Relaxed structures from a DFT study of these cases:
- H in place of one Co atom in the top plane of the Co/Si-terminated CoSi2(110) surface; H sits at the side of the vacancy
- H in place of one Co atom 1.9 Å below the Co/Si-terminated CoSi2(110) surface; H sits at the side of the vacancy
- H in place of one Co atom 3.8 Å below the Co/Si-terminated CoSi2(110) surface; H sits at the side of the vacancy

They can include metastable forms, forms that only their symmetry keeps from distorting, and reference structures, such as a clean host or a free molecule. Many lattices were held, and may come from another functional. Learned potentials proposed many of the starting structures, and made any amorphous part.

A slab (23 Co, 1 H and 48 Si atoms), relaxed in rev-vdW-DF2 with the first 24 atoms held:
72
Lattice="9.2596 0 0 -3.0865 8.73 0 0 0 23" pbc="T T F"
Si 0.772 1.091 5.5
Co 3.086 1.091 5.5
Si 5.401 1.091 5.5
Co 0 3.274 5.5
Si 2.315 3.274 5.5
Si 6.945 3.274 5.5
Si -0.772 5.456 5.5
Si 3.858 5.456 5.5
Co 6.173 5.456 5.5
Si 0.772 7.639 5.5
Co 3.086 7.639 5.5
Si 5.402 7.639 5.5
Co 0 0 7.39
Si 2.315 0 7.39
Si 6.945 0 7.39
Si -0.772 2.183 7.39
Si 3.858 2.183 7.39
Co 6.173 2.183 7.39
Si 0.772 4.365 7.39
Co 3.087 4.365 7.39
Si 5.401 4.365 7.39
Si -2.315 6.548 7.39
Co 0 6.548 7.39
Si 2.315 6.548 7.39
Si 0.757 1.072 9.321
Co 3.084 1.083 9.274
Si 5.4 1.093 9.283
Co -0.003 3.265 9.3
Si 2.311 3.266 9.273
Si 6.944 3.279 9.286
Si -0.77 5.451 9.281
Si 3.855 5.458 9.281
Co 6.171 5.463 9.273
Si 0.774 7.629 9.286
Co 3.09 7.644 9.275
Si 5.413 7.659 9.317
Si 6.948 0.011 11.15
Si -0.759 2.194 11.207
Si 3.86 2.186 11.155
Co 6.176 2.195 11.171
Si 0.756 4.334 11.215
Co 3.07 4.355 11.163
Si 5.39 4.371 11.164
Co 0.004 6.522 11.175
Si 2.319 6.54 11.164
Si 6.942 6.548 11.159
Si -0.767 8.71 11.15
Co 0.002 0.005 11.276
Co 3.058 1.089 12.994
Co 6.163 5.48 13.018
Co 3.122 7.639 12.997
Si 5.378 1.093 13.061
Co -0.01 3.25 13.15
Si 2.343 3.281 13.096
Si 6.911 3.302 13.083
Si 3.851 5.449 13.078
Si -0.773 5.467 13.088
Si 0.795 7.629 13.068
Si 0.75 1.04 13.232
Si 5.437 7.697 13.27
Si 8.455 2.075 14.949
Co 6.171 2.156 14.907
Co 3.101 4.397 14.944
Si 0.825 4.487 14.854
Si 6.962 6.436 14.94
Si 2.545 0.073 14.964
Si 3.845 2.197 14.952
Si 5.434 4.356 14.968
Co -0.02 6.607 14.967
Si 2.338 6.6 14.973
Si 3.699 8.699 14.953
H -0.056 1.963 16.259

A slab (23 Co, 1 H and 48 Si atoms), relaxed in rev-vdW-DF2 with the first 24 atoms held:
72
Lattice="9.2596 0 0 -3.0865 8.73 0 0 0 23" pbc="T T F"
Si 0.772 1.091 5.5
Co 3.086 1.091 5.5
Si 5.401 1.091 5.5
Co 0 3.274 5.5
Si 2.315 3.274 5.5
Si 6.945 3.274 5.5
Si -0.772 5.456 5.5
Si 3.858 5.456 5.5
Co 6.173 5.456 5.5
Si 0.772 7.639 5.5
Co 3.086 7.639 5.5
Si 5.402 7.639 5.5
Co 0 0 7.39
Si 2.315 0 7.39
Si 6.945 0 7.39
Si -0.772 2.183 7.39
Si 3.858 2.183 7.39
Co 6.173 2.183 7.39
Si 0.772 4.365 7.39
Co 3.087 4.365 7.39
Si 5.401 4.365 7.39
Si -2.315 6.548 7.39
Co 0 6.548 7.39
Si 2.315 6.548 7.39
Si 0.771 1.076 9.293
Co 3.087 1.092 9.299
Si 5.405 1.112 9.302
Co 0.015 3.266 9.29
Si 2.334 3.288 9.306
Si 6.949 3.268 9.273
Si -0.765 5.455 9.276
Si 3.843 5.456 9.279
Co 6.177 5.468 9.295
Si 0.748 7.628 9.302
Co 3.068 7.649 9.293
Si 5.395 7.646 9.273
Si 5.412 4.374 11.135
Si 6.927 0.028 11.164
Si -0.757 2.155 11.157
Si 3.848 2.167 11.181
Co 6.173 2.233 11.21
Si 0.8 4.358 11.167
Co 3.133 4.38 11.225
Co -0.05 6.524 11.201
Si 2.275 6.551 11.159
Si -0.774 8.727 11.176
Co 6.17 8.691 11.184
Si 6.907 6.504 11.25
Co -0.025 3.289 13.028
Co 3.139 7.594 13.027
Si 0.751 1.105 13.086
Co 3.084 1.079 13.074
Si 5.414 1.063 13.092
Si 6.966 3.244 13.103
Si 2.297 3.277 13.119
Si -0.804 5.453 13.106
Si 0.803 7.613 13.093
Si 5.412 7.656 13.091
Si 3.767 5.426 13.151
H 5.433 4.923 13.314
Si 3.876 2.229 14.906
Co 6.169 2.226 14.912
Co -0.023 6.527 14.932
Si 6.901 6.471 14.879
Si -0.808 8.668 14.887
Co 6.169 8.691 14.921
Si 6.902 0.02 14.97
Si -0.741 2.15 14.974
Si 0.763 4.323 14.959
Co 3.066 4.368 15.005
Si 5.431 4.449 14.963
Si 2.293 6.596 14.995

A slab (23 Co, 1 H and 48 Si atoms), relaxed in rev-vdW-DF2 with the first 24 atoms held:
72
Lattice="9.2596 0 0 -3.0865 8.73 0 0 0 23" pbc="T T F"
Si 0.772 1.091 5.5
Co 3.086 1.091 5.5
Si 5.401 1.091 5.5
Co 0 3.274 5.5
Si 2.315 3.274 5.5
Si 6.945 3.274 5.5
Si -0.772 5.456 5.5
Si 3.858 5.456 5.5
Co 6.173 5.456 5.5
Si 0.772 7.639 5.5
Co 3.086 7.639 5.5
Si 5.402 7.639 5.5
Co 0 0 7.39
Si 2.315 0 7.39
Si 6.945 0 7.39
Si -0.772 2.183 7.39
Si 3.858 2.183 7.39
Co 6.173 2.183 7.39
Si 0.772 4.365 7.39
Co 3.087 4.365 7.39
Si 5.401 4.365 7.39
Si -2.315 6.548 7.39
Co 0 6.548 7.39
Si 2.315 6.548 7.39
Si 0.769 1.074 9.295
Co 3.086 1.092 9.293
Si 5.403 1.107 9.295
Co 0.012 3.265 9.285
Si 2.33 3.281 9.295
Si 6.945 3.273 9.272
Si -0.771 5.456 9.272
Si 3.858 5.457 9.272
Co 6.173 5.456 9.314
Si 0.757 7.632 9.295
Co 3.075 7.647 9.286
Si 5.4 7.639 9.272
Si 2.324 0.014 11.177
Si 6.937 0.031 11.153
Si 3.848 2.169 11.177
Co 6.167 2.223 11.186
Si 8.496 2.154 11.152
Si 0.802 4.367 11.152
Co 3.127 4.374 11.186
Si 5.435 4.413 11.25
Co -0.04 6.54 11.186
Si 2.283 6.545 11.153
Si 6.911 6.501 11.249
Co 6.179 8.69 11.186
Co -0.025 3.292 13.007
Co 3.109 7.623 13.008
Si 0.743 1.105 13.084
Co 3.085 1.092 13.105
Si 5.428 1.078 13.085
Si 2.293 3.296 13.085
Si 6.955 3.268 13.075
Si -0.762 5.449 13.076
Si 3.849 5.467 13.075
Si 0.793 7.618 13.085
Si 5.388 7.644 13.075
H 6.185 5.448 13.906
Si 3.932 2.29 14.833
Si -0.848 8.625 14.833
Co 6.208 2.256 14.905
Co 3.143 4.426 14.904
Co -0.057 6.49 14.905
Co 6.135 8.656 14.904
Si 6.879 0.026 14.964
Si -0.708 2.156 14.961
Si 0.818 4.314 14.961
Si 2.268 6.602 14.964
Si 5.448 4.432 15.104
Si 6.897 6.482 15.104

A slab (23 Co, 1 H and 48 Si atoms), relaxed in rev-vdW-DF2 with the first 24 atoms held:
72
Lattice="9.2596 0 0 -3.0865 8.73 0 0 0 23" pbc="T T F"
Si 0.772 1.091 5.5
Co 3.086 1.091 5.5
Si 5.401 1.091 5.5
Co 0 3.274 5.5
Si 2.315 3.274 5.5
Si 6.945 3.274 5.5
Si -0.772 5.456 5.5
Si 3.858 5.456 5.5
Co 6.173 5.456 5.5
Si 0.772 7.639 5.5
Co 3.086 7.639 5.5
Si 5.402 7.639 5.5
Co 0 0 7.39
Si 2.315 0 7.39
Si 6.945 0 7.39
Si -0.772 2.183 7.39
Si 3.858 2.183 7.39
Co 6.173 2.183 7.39
Si 0.772 4.365 7.39
Co 3.087 4.365 7.39
Si 5.401 4.365 7.39
Si -2.315 6.548 7.39
Co 0 6.548 7.39
Si 2.315 6.548 7.39
Si 0.741 1.048 9.325
Co 3.058 1.089 9.288
Si 5.378 1.096 9.283
Co 0.007 3.246 9.288
Si 2.323 3.285 9.274
Si 6.932 3.294 9.283
Si -0.758 5.437 9.284
Si 3.85 5.444 9.273
Co 6.165 5.484 9.288
Si 0.795 7.633 9.284
Co 3.115 7.641 9.287
Si 5.433 7.682 9.324
Si 6.932 0.018 11.133
Si 8.465 2.19 11.134
Si -2.291 6.54 11.136
Si -0.758 8.71 11.135
Si 3.873 2.184 11.18
Co 6.185 2.173 11.183
Si 0.77 4.379 11.18
Co 3.087 4.363 11.186
Si 5.404 4.351 11.181
Si 2.302 6.543 11.179
Co -0.011 6.556 11.185
H 9.253 0.007 12.19
Co 3.014 1.05 12.988
Co -0.012 3.19 12.986
Co 6.187 5.538 12.989
Co 3.163 7.677 12.984
Si 5.373 1.108 13.117
Si 2.324 3.286 13.114
Si 6.919 3.295 13.118
Si -0.741 5.432 13.12
Si 3.85 5.442 13.113
Si 0.806 7.619 13.119
Si 0.767 1.085 13.281
Si 5.409 7.645 13.28
Si 3.807 2.133 14.947
Si 5.431 4.431 14.949
Si 2.363 0.008 15.012
Si -0.771 2.233 15.017
Co 6.145 2.202 14.955
Si 0.741 4.291 14.951
Co 3.086 4.366 14.963
Co 0.035 6.523 14.959
Si 6.951 6.497 15.016
Si 2.375 6.602 14.95
Si 3.81 8.712 15.016
Co 0.001 0 15.106
